DFT results

Calculations on triclinic TaSb3O7 (space group P1) with r²SCAN+rVV10 yield a density of 6.78 g/cm³, an energy above competing phases of 103 meV/atom and a cohesive energy of 5.24 eV/atom.
With r²SCAN+rVV10, we obtain for Ba4Zr3O10 (space group I4/mmm) a density of 6.15 g/cm³, an energy above competing phases of 0 meV/atom and a cohesive energy of 6.81 eV/atom.
With r2SCAN meta-GGA, we obtain for rhombohedral ZnHfO3 (space group R-3c) a density of 8.21 g/cm³, an energy above competing phases of 79 meV/atom and a cohesive energy of 6.13 eV/atom.
Calculations on LaPtSn (space group P-62m) with r²SCAN+rVV10 yield a density of 10.63 g/cm³, an energy above competing phases of -77 meV/atom, a cohesive energy of 5.78 eV/atom and a states at Fermi level of 0.26 per eV per atom.